monoclinic HfO2 (P21/c), Ca on Hf's site next to Si on Hf's site, charge -1, spin 1/2, about C1 symmetry, nucleus: Hf with 7 O at 2.05 to 2.23 Å, 3.1 Å from the atom with the most spin
functional: hybrid DFT (HSE06)
remark: this charge is never the stable one
net spin on the atom (in its Voronoi cell): -0.005 electrons
net d spin on the atom (in its PAW sphere): -0.004 electrons